With r2SCAN meta-GGA, we obtain for substitutional N on the O site in the TiN(001)/m-HfO2(010)/TiN(001) metal–insulator–metal stack (monoclinic HfO2 region, 10.0 Å away from the last atomic plane of the electrode at interface 1, bonded to 3×Hf, 9.4×10¹³ cm⁻²) (remark: one site in one model; not checked against measurements) a formation energy with EF at the electrode Fermi level, relative to N2 and O2 molecules of 3.20 eV.

Calculations on interstitial F in a stack of orthorhombic Hf0.5Zr0.5O2 between TiN(111) electrodes with 5.6 more O per nm² (located in the electrode at a distance of 1.6 Å from interface #1, areal concentration 6.3×10¹³ cm⁻²) with HSE06 hybrid DFT (remark: one site in one model; the defect moves or rebonds away from this site; run without spin; not checked against measurements) yield an E_f(EF,electrode) relative to molecular F2 of -1.49 eV.

Calculations on O vacancy (V_O) in an MIM stack of monoclinic ZrO2(010) with TiN(001) electrodes, 5.5 more O atoms/nm² (interface #2, 2.0 Å from the electrode's outermost atomic layer, first shell of 1 Ti and 2 Zr, 9.2×10¹³/cm²) with LAK (remark: one site in one model; the defect moves or rebonds away from this site; includes a wider rearrangement of the stack; not checked against measurements) yield an E_f(EF,electrode) relative to molecular O2 of 2.74 eV, a ΔE_scav for this O taking an inner N site of the electrode, with the N displaced towards or into the interface, negative if favorable of 2.05 eV, an oxygen scavenging energy of this site, with the O filling an existing N vacancy of the electrode (negative = favorable) of -1.99 eV and a ΔE for O transfer from this site to the nearest interface (negative = exothermic) of 0.78 eV.